DFT results

With DFT-r2SCAN, we obtain for TlCu3Te3 in R-3 a shear modulus of 8 GPa and an elastic modulus of 23 GPa.
Calculations on Ga12Al4P15N in R3m with r²SCANh yield a computed band-gap energy of 2.00 eV.
Calculations on KYSiS4 in P21 with DFT-r2SCAN yield an E_form of -1.65 eV per atom.
With DFT-r2SCAN, we obtain for NiPtGe2 in P21/m a density ρ of 11.12 g/cc, a signed distance to the hull of all other phases (positive above) of -11 meV atom⁻¹, a cohesive energy of the solid of 4.90 eV per atom and a total DOS at the Fermi energy of 0.38 per eV per atom.
With r²SCAN+rVV10, we obtain for TlInSe in P31m an atomic volume of 29.0 Å3/atom.
With DFT-r2SCAN, we obtain for Hf6NiAl2 in P-62m a bulk modulus K of 126 GPa.
With DFT-r2SCAN, we obtain for PdPtSi2 in P21/m a shear modulus of 76 GPa and an elastic modulus of 199 GPa.
With r²SCAN+rVV10, we obtain for Hg7Cd8OsTe8Se8 in P1 a shear modulus of 11 GPa and an elastic modulus of 30 GPa.
Calculations on Va_Zn× in Zn3SeS2 in P3m1 with r²SCAN+rVV10 yield a change in net magnetic moment per vacancy of 0.41 μ_B.
With the study of adsorption in BEEF-vdW (on RPBE's structures), we obtain for MnFeGa2(111) surface in P4/mmm a standard deviation of the oxygen adsorption energy over the BEEF-vdW ensemble of 0.30 eV, a standard deviation of the nitrogen adsorption energy over the BEEF-vdW ensemble of 0.32 eV and a BEEF-vdW error estimate for the adsorption energy of nitrogen relative to that of oxygen of 0.18 eV.
With DFT-r2SCAN, we obtain for Sb8Se3(0001) surface in R-3m (remark: on (0001), next to Sb and Se) a r2SCAN H2(g) dissociative chemisorption barrier of 0.816 eV, a H2 dissociation TS energy (r2SCAN) of 0.82 eV and a r2SCAN energy of H2 fragments coadsorbed on neighboring sites of 0.45 eV.
Calculations on Hf2C(0001) surface in P-3m1 with DFT-r2SCAN yield a vacuum work function of 4.71 eV.
With r²SCAN+rVV10, we obtain for Tb4Sb3Te in Pm-3m a shear modulus of 43 GPa and an elastic modulus of 107 GPa.
Calculations on ZnHfN2(210) surface in Pna21 with r²SCAN+rVV10 (remark: may be polar) yield a surface energy of 2.09 J m⁻².
Calculations on Y4In2O(010) surface in P21/m with r²SCAN+rVV10 yield a surface energy of 1.23 J m⁻².
Calculations on Nb2PdIn in Fm-3m with DFT-r2SCAN yield a net magnetization of 0.00 μB/atom.